Computed values

When Pd₂NiNa₂ (C2/m) is calculated with HISS (remark: doubtful), the formation energy referenced to the Immm phases of Na₂Pd₃ and Na₂Ni₃ is -133.2 meV/atom.
We ran PBEsol on Pd₃Ni₃Na₄ (Cm) and found that its formation energy referenced to the Immm phases of Na₂Pd₃ and Na₂Ni₃ is -7.110 meV/atom, its Hill-averaged Poisson ratio is 0.321, its v_L (polycrystal) is 4.078 km/s, its isotropic aggregate V_S is 2.095 km/s and its elastic-constant Debye temperature T_D is 264.1 K.
We ran HISS on Na4Ni5Pd (Cm) (remark: doubtful) and found that its formation energy referenced to the Immm phases of Na₂Pd₃ and Na₂Ni₃ is -89.72 meV/atom.